According to r²SCAN+D4, hexagonal SrZnSi (P63/mmc, hexagonal) has an energy of formation of -0.51 eV/atom.
According to optB88-vdW, Mg3ZnO4 (C2/m) has an energy of formation of -2.71 eV/atom.
According to r2SCAN meta-GGA, rhombohedral Hf2BSe (R3m, rhombohedral) has an energy of formation of -1.13 eV/atom.
According to AM05, tetragonal ordered InP0.4Sb0.6 (I-4m2, tetragonal) (remark: doubtful: it includes the strain energy of another functional's geometry) has an energy of formation of -0.10 eV/atom.